Computed values

[DFT (r2SCAN)] palladium ditelluride (PdTe₂), (10-10) film, thickness ≈ 10 Å, S substituted for the outermost Te: density of states within about 0.2 eV of the Fermi level = 0.369 states/eV per atom
[DFT-PBEsol] indium (In), (111) film, thickness ≈ 9 Å, Ta substituted for the outermost In: work function = 4.30 eV